r²SCAN+rVV10 gives Pca2_1 Hf0.5Zr0.5O2:Si with 6.25% Si on the cation sublattice and 3.12% uncompensated O vacancies on the O sublattice (mechanically free, single Hf15Zr15Si2O62 SQS, monodomain, long axis as 1, polarization as 3, sign of P taken from the fluorite reference) (remark: not checked against measurements; the polar phase is strongly distorted; functionals disagree widely) a piezoelectric coefficient e33 of -1.47 C/m2. r²SCAN+rVV10 predicts that a parallel bilayer of WS2 in AbA BcB stacking (at +4% biaxial strain, sites lettered from the bottom, anions in capitals) (remark: not checked against measurements) has a VB edge position at Γ relative to E_vac on the upper side of -5.342 eV, a fraction of the VBM state localized on layer 1 from the bottom of 45 %, a fraction of the VBM state localized on layer 2 from the bottom of 55 %, an E_C(K) − E_vac,top of -4.746 eV, a proportion of the conduction-band-edge state localised in layer 1 from the bottom of 100 % and a proportion of the conduction-band-edge state localised in layer 2 from the bottom of 0.00 %. HSE06 on r²SCAN+rVV10 geometries predicts that Cd-substituted ZnO in the zinc blende structure, with a Cd cation site fraction of 41.7% (zero external stress, random alloy modelled by one Zn28Cd20O48 SQS) (remark: this method missed its lab check) has a computed bandgap (counting any defect levels) of 1.61 eV. B3LYP-D4/C-PCM predicts that the first intermediate of Si-N bond cleavage by H2F3⁻ in the silicon nitride cluster model Si(OH)3-N(SiH3)2 in aqueous solution (3 further explicit waters, etchant at 1 mol/L, associative path; at this point: adduct) has a silicon–nitrogen separation along the bond to the leaving group of 1.758 angstrom, an interatomic distance between Si and F in the new bond of 1.763 angstrom and a new bond–leaving group bond angle of 90 deg. HSE06 on r²SCAN+rVV10 geometries gives P21/c monoclinic Hf0.5Zr0.5O2 with cation-site Gd (3.12%) and anion-site F (1.56%) (zero external stress, random alloy modelled by one Zr16Hf15GdO63F SQS) (remark: not checked against measurements; 4f levels left out) a computed bandgap (counting any defect levels) of 5.42 eV. ωB97M-V/SMD//B3LYP-D4 predicts that the aqueous oxidation of the Si-Si bond of SiH3-SiH3 (a cluster model of silicon) by H2O2 with HF (one-step oxidation by 1 molar preassociated etchant with 3 added explicit waters) (remark: this method missed its lab check; the change with temperature is unreliable) has a Δ‡G at 80 °C (greatest increase from the reactants or any preceding local minimum) of 142.6 kJ mol⁻¹ and a log10 of the Eyring rate constant per bond (s⁻¹) at 80 °C and 1 M preassociated etchant of -8.2. r²SCAN+rVV10 gives rock salt AlN with Ca on 12.5% of the cation sites and Si on 12.5% of the cation sites (stress-free, one quasi-random Al36Ca6Si6N48 cell) a mean atomic charge of Al from Bader analysis of 2.52 e, a mean atomic charge of Si from Bader analysis of 3.09 e, a mean atomic charge of Ca from Bader analysis of 1.38 e and a mean atomic charge of N from Bader analysis of -2.45 e. HSE06-D3(BJ)//r²SCAN+rVV10 gives the etch step (*Si)3Si• + F2(g) → (*Si)3SiF + F(g) (the dangling bond taking F from F2) on Si(111), with one H on each top Si atom (1.15 nm² cell) (remark: its k-points omit Γ, so the gap may be too wide) a computed electronic gap of the starting thin slab model, counting surface states of 1.49 eV, a vacuum-aligned HOMO level of the starting slab of -5.30 eV and a slab LUMO energy vs. vacuum before the reaction step of -3.80 eV. B3LYP-D4/C-PCM predicts that the Si–Cl bond-breaking reaction of SiCl2(OH)-Cl with water in the aqueous phase (+3 explicit H2O, pure H2O, associative) (remark: this method missed its lab check) has a ΔG at 25 °C from the lower to the upper of the two points defining the ωB97M-V barrier of 39.1 kJ mol⁻¹. DFT (r2SCAN) gives an O atom (bonded to 2 In and 1 Ga; to 2 In and 2 Ga without the defect; 3.73 Å from the defect) at an O vacancy holding two H (charge +2; as one H on metal and a hydroxyl; the missing O was bonded to 2 In, 1 Ga and 1 Zn; nearest metals In at 2.0 Å, Zn at 2.1 Å, Ga at 2.3 Å, In at 2.8 Å and Zn at 3.2 Å) in amorphous InGaZnO4 (a-InGaZnO4) (remark: such values missed their lab check; a learned potential made the glass) an oxygen-17 quadrupolar coupling C_Q of 3.06 MHz and an asymmetry parameter of the nuclear quadrupole interaction of 0.40. RPBE//rev-vdW-DF2 predicts that AlBr2I* on γ-TiAl(110) with Al termination (remark: the same calculation in rev-vdW-DF2 missed its lab check) has an adsorption energy (negative values indicate binding) of -1.28 eV and a formation energy (reference phases: Al(s), HBr(g), HI(g), H2(g)) of -4.11 eV. r²SCAN+rVV10 gives zinc blende AlN with Zn on 4.17% of the cation sites and Zr on 4.17% of the cation sites (stress-free, one quasi-random Al44Zn2Zr2N48 cell) an effective coordination number around Al of 4.0, a mean bond distance of Al to its bonded neighbours of 1.893 angstrom, an effective coordination number around Zr of 4.0, a mean bond distance of Zr to its bonded neighbours of 2.046 angstrom, an effective coordination number around Zn of 3.9 and a mean bond distance of Zn to its bonded neighbours of 2.021 angstrom. PBEsol ΔSCF on r²SCAN+rVV10 geometries predicts that a C atom (bonded to 3 H and C; one of 3 alike) of intact adsorbed GaEt3 on bare Cu(111) (coverage 1.14 per nm²) (remark: not checked against measurements) has a C 1s core-level shift vs. C bonded to 3 H and C in gaseous TEGa (adsorbate-free surface work function added) of -1.50 eV. r²SCAN+rVV10//rev-vdW-DF2 gives CH adsorbed on Co/Si-terminated CoSi(100) (surface cell area 1.17 nm²) (remark: not checked against measurements; the slab's lower magnetic state isn't used) an average formation energy per adsorbate at a coverage of 0.9 nm⁻², relative to gas-phase CH4 and H2 of 1.24 eV, an average formation energy per adsorbate at a coverage of 5.1 nm⁻², relative to gas-phase CH4 and H2 of 1.31 eV, an average formation energy per adsorbate at a coverage of 6.8 nm⁻², relative to gas-phase CH4 and H2 of 1.62 eV and an average formation energy per adsorbate at a coverage of 10.2 nm⁻², relative to gas-phase CH4 and H2 of 1.93 eV. r²SCAN-D4//ωB97X-D3(BJ) gives the gas-phase dissociative ionization e⁻ + PhOMe → Ph⁺ + OCH3 + 2 e⁻ (parent molecule: anisole) a thermochemical reaction threshold ΔE(0 K) of 12.22 eV. HSE06 ΔSCF on r²SCAN+rVV10 geometries gives an O atom (in C5H2F6O2; bonded to C, and to Si of the surface; accepting an H bond from O) of reacted hexafluoroacetylacetone (enol) (turned into C6H5F6O2 (with CH3 from the slab, on Si)) on a-SiO2 with CH3 bonded to surface Si at 4.1 groups/nm² (at a coverage of 0.69/nm²) (remark: its lab check passed, but had no case like this; one small patch, and a learned potential made the glass; other products may be lower) an O 1s binding energy (referenced to the vacuum level of the adsorbate-free surface, calibrated to one measured line) of 537.76 eV and an oxygen 1s core-electron binding energy shift (ΔCEBE) from the same level in the substrate of 0.48 eV.